First-principles data

formula & system & theory & remark & result \\
\hline
gas-phase reaction SiHMe(OEt)2 + HF → SiHMeF(OEt) + EtOH & - & ωB97M(2)//PBE0-D3(BJ) & not checked against measurements & ΔrH(298 K) -40.6 kJ mol⁻¹ \\
amorphous In-Ga-Zn oxide (In:Ga:Zn = 2:2:1) & Ga atom (bonded to 4 O at 1.83 to 1.92 Å), defect-free, quenched sample 3 & r2SCAN with semicore states & such values missed their lab check; a learned potential made the glass & ⁷¹Ga C_Q 24.9 MHz \\
diamond cubic Si & $\mathrm{S_{Si}}$–$\mathrm{Sb_{Si}}$ center, charge 0, C3v symmetry, atom: the defect's S, with 3 Si as neighbours & r2SCAN & a nearby empty level may soften the modes too much & on-site IFC along the stiffest principal axis (rest of the lattice fixed) 8.61 eV/Å²; on-site force constant along the intermediate principal axis (all other atoms fixed) 8.36 eV/Å²; smallest eigenvalue of the on-site force-constant matrix with all other atoms held fixed 3.89 eV/Å² \\
wurtzite Al$_{0.67}$Sc$_{0.33}$N in which Si replaces 2.08% of the cations and C replaces 2.08% of the anions & no applied stress, one SQS realization with cell contents Al$_{31}$Sc$_{16}$SiCN$_{47}$, uniformly poled (one domain) & PBEsol & not checked against measurements & elastic tensor component C$_{11}$ 297 GPa; elastic tensor component C$_{12}$ 150 GPa; elastic tensor component C$_{13}$ 132 GPa; elastic tensor component C$_{33}$ 186 GPa; elastic tensor component C$_{44}$ 98 GPa \\